r2SCAN+rVV10 predicts that one Pt adatom on free-standing graphene with an alternating N,O rim-substituted divacancy (4 substituted sites) (at its deepest site) has a d⊥ from the sheet mid-plane of 0.00 Å, a Bader charge on the Pt atom of 0.92 e, a local magnetic moment on the Pt atom from Hirshfeld partitioning of 0.00 μ_B, a net spin moment of 0 μ_B, a distance of closest approach between Pt and N atoms of 1.95 Å and a distance of closest approach between Pt and O atoms of 1.97 Å.